Calculated properties

With DFT (r2SCAN), we obtain for substitutional Mg on the Ti site (MgTi) in PdSbTi6 in Pm-3 (8.33% Mg-doped) a mean distance from the doped site to its 14 nearest neighbours of 3.003 Å and a change in volume per atom of 1.392 %.